Simulation summary

Calculations on a Zn atom (bonded to 5 O at 2.01 to 2.24 Å) in amorphous Ga-Zn oxide (Ga:Zn = 1:5) (defect-free, quenched sample 3) with HSE06 on r2SCAN geometries (remark: such values missed their lab check; a learned potential made the glass) yield a ⁶⁷Zn NMR quadrupolar coupling parameter C_Q of 9.2 MHz.
Calculations on a Zn atom (bonded to 4 O; 2.89 Å from the defect) at interstitial H (charge -1; as H on metal; nearest metals Zn at 1.7 Å, In at 1.9 Å, Zn at 2.2 Å, In at 2.5 Å and Zn at 2.9 Å) in amorphous In-Zn oxide (In:Zn = 1:3) with HSE06 on r2SCAN geometries (remark: such values missed their lab check; a learned potential made the glass; usually not the lowest form at this charge; the sign means little, as η is near 1) yield a ⁶⁷Zn NMR quadrupolar coupling parameter C_Q of -16.2 MHz.